* CoNi₂Ga (P4/mmm, #123), -3% uniaxial deformation along [001], cell otherwise fixed: OFR2 density of states N(E) averaged over approximately EF ± 0.2 eV 0.849 states/eV per atom, average Fermi velocity 2.184 10⁵ m/s, spin polarisation near the Fermi level -74.32 %, maximum site-projected spin moment 1.508 μ_B, strain energy Es 10.21 meV per atom, longitudinal stress in uniaxial tension (+) or compression (−) -8.907 GPa
* NaZnAs (P-6m2): DFT-PBEsol volume per atom 22 Å^3/atom
* Hf₂ZrGeO₈ (I4̄2m, #121): HISS calculated direct band gap 7.023 eV
* Li₄HgN₂ (R3̄m, #166): DFT-PBEsol Debye characteristic temperature from elastic data 423.1 K